DFT results

At the r2SCAN+rVV10 with HSE06 band edges level, Fm-3m SrS(100) on R-3m KNdS2(10-14) (remark: 4f levels left out) shows a valence band offset (film relative to the substrate) of 8.2e-06 eV and a conduction band offset (film relative to the substrate) of 0.344 eV.
At the r2SCAN+rVV10 level, Ba3Nb2O8(01-12) on ThOS(001) shows a work of separation of 0.932 J/m², a shortest distance across the interface of 2.37 Å and an interface dipole potential step ΔV of -2.17 eV.